First-principles data

When BaCaY$_4$O$_8$ in F-43m, no. 216 is calculated with AK13, the CBM effective mass is 0.91 m_0.

We ran r2SCAN meta-GGA on TaRu$_3$Co$_2$Al$_4$ in Amm2, no. 38 (remark: without LO-TO splitting) and found that its highest optical phonon frequency at Γ is 390 cm⁻¹.

When a (100)-oriented surface of WFePt$_2$ in I4/mmm, no. 139 (7.5 Å film) is calculated with DFT-LDA, the total magnetic moment per atom is 0.53 μB per atom.

We ran r2SCAN+rVV10 on the (100) surface of ThOsSi3 in I4mm (12.6 Å film) and found that its density of states N(E) averaged over approximately E$_F$ ± 0.2 eV is 0.406 states/eV per atom.

We ran HSE06 hybrid DFT on a (110)-oriented film of Fe$_4$Ge (about 9 Å thick) and found that its total magnetic moment per atom is 2.33 μB per atom.

When As at the Mo position (As$_{Mo}$) in D019 MoCo$_3$ in P6$_3$/mmc, no. 194 (1 in 6) is calculated with r2SCAN meta-GGA, the density of states N(E) averaged over approximately E$_F$ ± 0.4 eV is 0.779 states/eV per atom, the DOS spin polarization near E$_F$ is -15.31 %, the net spin magnetization integrated over the cell is 10.57 Bohr magnetons and the maximum atom-resolved spin moment is 0.814 Bohr magnetons.

We ran MACE-MPA-0 (machine-learned potential) on a neutral Se vacancy (V$_{Se}$) (4-fold site) in PbCdZn$_6$Se$_8$ in P-42m, no. 111 (32-atom cell, from the pure elements) and found that its defect formation enthalpy ΔH$_f$ is 2.78 eV.

When a neutral Nb vacancy (V$_{Nb}$) (site 1 of 2) in Ta$_4$Nb$_2$TiC$_7$ in Cm, no. 8 (42-atom cell, from the pure elements) is calculated with r2SCAN-L (remark: doubtful: it includes the strain energy of another functional's geometry), the defect formation enthalpy ΔH$_f$ is 3.36 eV.

We ran DFT (PBEsol) on a (0001)-oriented film of HfTa$_2$Nb$_2$ (about 10 Å thick (on the ordered crystal's own axes), with Ti for the outermost Ta) and found that its density of states N(E) averaged over approximately E$_F$ ± 0.2 eV is 1.706 states/eV per atom, its DOS spin polarization near E$_F$ is 4.73 % and its maximum atom-resolved spin moment is 0.565 Bohr magnetons.

When the neutral Te self-interstitial (Te$_{i}$) in NaZr$_2$AsTe$_2$ in R-3m, no. 166 (24-atom cell, from the pure elements) is calculated with MS-B86bl (remark: doubtful: it includes the strain energy of another functional's geometry), the defect formation enthalpy ΔH$_f$ is 2.44 eV.

When a (110)-oriented surface of TiIrCoSi in F-43m, no. 216 (10.4 Å film) is calculated with r2SCAN meta-GGA (remark: not the ground state), the surface energy is 2.06 J/m².

When a (110)-oriented surface of MnGe$_4$Se$_5$ in I4, no. 79 (12.3 Å film) is calculated with HSE06 hybrid DFT, the ionization potential is 4.69 eV.